Simulation summary

| Formula | Symmetry | System | Method | Remark | Result |
|---|---|---|---|---|---|
| orthorhombic MgMn2O4 | Fddd | Sn_Mn, on 1 of 8 sublattice sites | GGA-PBE | - | cell spin magnetic moment 3.093 Bohr magnetons; largest single-site spin moment (m_max) 4.625 Bohr magnetons |
| Cs2SnI6 | Fm-3m | neutral Cs vacancy, 36-atom cell | GGA-PBE | - | calculated largest spacing between adjacent energy levels near the Fermi level 0.255 eV; calculated occupied-unoccupied gap 0.000 eV |
| trigonal Pd3PtTe4 | P-3m1 | - | SevenNet-0 (machine-learned potential) | - | C11 95.29 GPa; C12 98.61 GPa; C13 85.14 GPa; C33 106.1 GPa; C44 7.01 GPa |
| monoclinic Ni3Al4 | C2/m | (001)-oriented surface, 13.6 Å thick film | BLYP | - | calculated bandgap energy 0.00 eV |
| triclinic Si2GeN4 | P1 | Ge_i⁰, relative to the pure elements, supercell of 28 atoms | r²SCAN+rVV10 | doubtful: it includes the strain energy of another functional's geometry | formation enthalpy 4.86 eV |
| hexagonal Nb3CN2 | P-6m2 | v_N⁰, relative to the pure elements, supercell of 24 atoms | rev-vdW-DF2 | doubtful: it includes the strain energy of another functional's geometry | formation enthalpy 4.21 eV |
| monoclinic In3Al2GaZn3O12 | Cm | - | GGA-PBEsol | - | CBM effective mass 0.22 m₀ |
| rhombohedral TiVO3 | R3c | Zr_Ti, on 1 of 8 sublattice sites | GGA-PBE | - | cell spin magnetic moment 0.000 Bohr magnetons; largest single-site spin moment (m_max) 1.855 Bohr magnetons |
| TiGeO4 | Cmmm | - | GGA-PBE | - | enthalpy of formation -2.25 eV atom⁻¹ |
| rutile GeO2 | P42/mnm | (110) surface, 6.3 Å film | PET-OMat-S (machine-learned potential) | - | surface energy γ 0.64 J/m2 |
| In4AlB3Sb4As4 | Imm2 | - | GGA-PBEsol | doubtful: it includes the strain energy of another functional's geometry | enthalpy of formation 0.23 eV atom⁻¹ |
| triclinic AlGa2PAs2 | P1 | - | PBE+D3 | - | CBM effective mass 0.13 m₀ |
| Fe2P-type Pd2Ge | - | (10-10)-oriented surface, 11.6 Å thick film | PET-OMAD-S (machine-learned potential) | - | surface energy γ 1.48 J/m2 |
| monoclinic CaCdSi2O6 | C2/c | - | PET-OMat-S (machine-learned potential) | - | atomic volume 12.8 Å³/atom |
| rhombohedral Zn2Ti3O8 | R-3m | (0001)-oriented surface, 14.1 Å thick film | GGA-PBEsol | - | ionization potential 6.61 eV |
| orthorhombic TaNbN2 | Pmm2 | (010)-oriented surface, 4.4 Å thick film | GGA-PBEsol | - | DOS within ~0.2 eV of EF 0.963 states/eV per atom |